At the optB88-vdW//rev-vdW-DF2 level, the elementary step *Al(N(CH₃)₃) → *Al + *N(CH₃)₃ over Ru(0001) (remark: this method puts whole depositions too far uphill) shows a reaction energy (each species adsorbed separately) of 0.30 eV.
According to rev-vdW-DF2//r2SCAN+rVV10, the reaction MoCl5 → MoCl4* + Cl* at a full inhibitor layer of 2,2,6,6-tetramethyl-3,5-heptanedione (enol) (bound by Hthd → C11H19O2* + ½ H2; 1.3 per nm²), less one molecule per cell, on clean (110) surface of molybdenum (1.54 nm² cell) (remark: not checked against measurements; its electronic state is in doubt) has a reaction energy (from the separated reactants to the adsorbed products) of -7.21 eV.